Within HSE06 hybrid DFT, Ti$_{2}$AuNi$_{3}$Al$_{2}$ in P-4m2 (remark: without LO-TO splitting) is found to have an ω$_{max}$(Γ) of 327 cm^-1.

Within DFT (PBEsol), Ti$_{2}$AgAl$_{3}$ in Cmmm ((010)-plane biaxial strain: -1.5%) (remark: without LO-TO splitting) is found to have an ω$_{max}$(Γ) of 360 cm^-1.

La10CuAu in I4/mmm was studied in PET-OMat-S (machine-learned potential) (remark: without LO-TO splitting), where its ω$_{max}$(Γ) equals 98 cm^-1.

PdGa in Pnma (in the unit cell of PdSn) was studied in HSE06 hybrid DFT (remark: without LO-TO splitting), where its ω$_{max}$(Γ) equals 137 cm^-1.

Within MACE-MPA-0 (machine-learned potential), Pd$_{2}$In in Fd-3m (remark: without LO-TO splitting) is found to have an ω$_{max}$(Γ) of 264 cm^-1.

Within HSE06 hybrid DFT, WRu in Pmma (in the unit cell of WPt) (remark: without LO-TO splitting) is found to have an ω$_{max}$(Γ) of 180 cm^-1.

MgPtCuGa in F-43m was studied in DFT (PBEsol) (remark: without LO-TO splitting), where its ω$_{max}$(Γ) equals 298 cm^-1.

Within HSE06 hybrid DFT, YSbV$_{2}$O$_{8}$ in P2 (remark: without LO-TO splitting) is found to have an ω$_{max}$(Γ) of 985 cm^-1.